ScSbTe in Pnma, start: HSE06 by G0W0 from HSE06 -> smallest direct quasiparticle gap from G0W0 on top of HSE06 0.81 eV, difference between the lowest direct and fundamental band gaps (E<sub>dir</sub> − E<sub>g</sub>) from G₀W₀ on top of HSE06 0.52 eV
In2SnSe in I-42d, start: HSE06 by G0W0 from HSE06 -> smallest direct quasiparticle gap from G0W0 on top of HSE06 0.12 eV, difference between the lowest direct and fundamental band gaps (E<sub>dir</sub> − E<sub>g</sub>) from G₀W₀ on top of HSE06 0.00 eV